crystal & case & functional & remark & result \\
\hline
SiBrN(CH$_{3}$)$_{2}$(ads) → N(CH$_{3}$)$_{2}$(ads) + SiBr(ads) on NbSi$_{2}$(10$\bar{1}$2) with Si termination & - & rev-vdW-DF2 & - & N-Si distance in the transition state (breaking bond) 2.71 Å; magnitude of the transition state's imaginary frequency (rigid slab) 129 cm-1; net Bader charge on the adsorbate in the transition state -0.90 e; zero-point correction to the forward barrier -0.04 eV \\
the reaction SiCl2N(C(CH3)(NCH3))(CH3)* → Me-amd* + SiCl2* on Ni-terminated δ-Ni2Si(100) (axes b < a < c) & Me-amd: N,N'-dimethylacetamidinate & rev-vdW-DF2 & - & N-Si distance in the transition state (breaking bond) 2.33 Å; magnitude of the transition state's imaginary frequency (rigid slab) 101 cm-1; net Bader charge on the adsorbate in the transition state -0.13 e; zero-point correction to the forward barrier -0.01 eV \\
the reaction SiHN(C(CH3)(NCH(CH3)2))(CH(CH3)2)* → iPr-amd* + SiH* on Si-terminated NiSi2(111) & iPr-amd: N,N'-diisopropylacetamidinate & rev-vdW-DF2 & the saddle has no imaginary mode on a rigid slab; the saddle is mainly another motion than the bond's breaking & N-Si distance in the transition state (breaking bond) 3.32 Å; net Bader charge on the adsorbate in the transition state -0.70 e; zero-point correction to the forward barrier -0.07 eV \\
SiI$_{2}$N(CH$_{3}$)$_{2}$(ads) → N(CH$_{3}$)$_{2}$(ads) + SiI$_{2}$(ads) on TiSi(210) (Si termination, cell axes b < c < a) & - & rev-vdW-DF2 & the barrier may be too low, as DFT didn't follow the whole path & N-Si distance in the transition state (breaking bond) 2.93 Å; magnitude of the transition state's imaginary frequency (rigid slab) 62 cm-1; net Bader charge on the adsorbate in the transition state -1.11 e; zero-point correction to the forward barrier -0.03 eV \\
elementary step SiN(CH$_{3}$)$_{2}$* + H* → HN(CH$_{3}$)$_{2}$* + Si* on NiSi(111) with mixed Ni/Si termination & - & rev-vdW-DF2 & the saddle is only one stage's, and another may be higher; a much lower path may exist; DFT didn't follow the whole path & N-Si distance in the transition state (breaking bond) 1.82 Å; N-H distance in the transition state (forming bond) 1.58 Å; magnitude of the transition state's imaginary frequency (rigid slab) 738 cm-1; net Bader charge on the adsorbate in the transition state 0.18 e; zero-point correction to the forward barrier -0.11 eV \\
reaction SiClN(CH$_{3}$)$_{2}$* → N(CH$_{3}$)$_{2}$* + SiCl* on Si-terminated IrSi(011) (axes b < a < c) & - & rev-vdW-DF2 & - & N-Si distance in the transition state (breaking bond) 2.68 Å; magnitude of the transition state's imaginary frequency (rigid slab) 143 cm-1; net Bader charge on the adsorbate in the transition state 0.11 e; zero-point correction to the forward barrier -0.05 eV \\